| Crystal | Space group | Theory | Result |
|---|---|---|---|
| monoclinic ordered Zr<sub>0.5</sub>Ti<sub>0.5</sub>Cl<sub>3</sub> | C2 | r2SCAN+rVV10 | volume 24.4 Å³/atom |
| orthorhombic Ca<sub>2</sub>MgP<sub>2</sub> | Pmc2<sub>1</sub> | HSE06 | calculated direct gap E<sub>g</sub>^dir 2.00 eV; mass per unit volume 2.31 g/cm^3; energy above the convex hull of competing phases 97 meV per atom |
| orthorhombic LiMnSiO<sub>4</sub> | Imma | r2SCAN | largest atom-resolved magnetic moment 3.25 Bohr magnetons; magnetisation μ<sub>0M</sub> 0.00 T; energy of the lowest non-ferromagnetic order relative to the ferromagnetic state -66 meV per magnetic atom |
| UB2 | P6/mmm | PBEsol | PBEsol energy gap between non-f states at the valency found in the Hubbard-I limit 0.0 eV |